| Crystal | Case | Method | Remark | Result |
|---|---|---|---|---|
| N solute at the Σ9(114)[1$\bar{1}$0] STGB in bcc Mo | one segregated atom for every 0.84 nm² of boundary | GGA-PBEsol | only its sign in r2SCAN was checked against measurements | Rice-Wang change in cleavage work per impurity atom (negative when embrittling), impurity at its minimum-energy site on either cleaved surface -0.51 eV |
| fcc Cu symmetric tilt Σ5 (310)/[001] GB with Zr solute | one segregated atom for every 0.81 nm² of boundary | r²SCAN | only its sign was checked against measurements | Rice-Wang change in cleavage work per impurity atom (negative when embrittling), impurity at its minimum-energy site on either cleaved surface 1.12 eV; ΔW$_{sep}$ per unit area with the solute on its preferred fracture surface, at the most stable site 0.22 J/m² |
| Ru at the Cu(111)/TaN(0001) coincidence interface with Ta-terminated WC-type TaN | area per solute 0.66 nm², supercell with 4:3 surface cells, rotation angle 30°, in-plane strains in TaN of -0.6% and -0.6% | r²SCAN | this method missed its lab check; an idealized interface, with no sites tried inside the TaN; the host has moments that may be an artifact; the conductor would break within itself first | Rice-Wang change in work of separation per solute atom, solute on the TaN fracture surface (negative if embrittling) -0.39 eV; W$_{sep}$(segregated) − W$_{sep}$(clean) per unit area, solute on the TaN fracture surface -0.09 J/m² |
| H solute at the (11$\bar{2}$3)[1$\bar{1}$00] symmetrical tilt grain boundary in hcp Ru | one segregated atom for every 0.83 nm² of boundary | r²SCAN | only its sign was checked against measurements; the host has moments that may be an artifact | Rice-Wang change in cleavage work per impurity atom (negative when embrittling), impurity at its minimum-energy site on either cleaved surface -0.79 eV; ΔW$_{sep}$ per unit area with the solute on its preferred fracture surface, at the most stable site -0.15 J/m² |
| fcc Rh symmetric tilt Σ5 (210)/[001] GB with B solute | one segregated atom for every 0.81 nm² of boundary | r²SCAN | only its sign was checked against measurements; the host has moments that may be an artifact | Rice-Wang change in work of separation per solute atom, solute left in its as-cleaved position (negative if embrittling) 0.44 eV; ΔW$_{sep}$ (solute at its as-cleaved surface site) 0.09 J/m² |
| Ti replacing Ni at the Σ9 (221) symmetric tilt boundary about [1$\bar{1}$0] in CsCl-type NiAl | one segregated atom for every 0.74 nm² of boundary | RPBE | not checked against measurements; the cut leaves faces that lie above the crystal's plain ones | Rice-Wang change in cleavage work per impurity atom (negative when embrittling), impurity at its minimum-energy site on either cleaved surface -0.68 eV |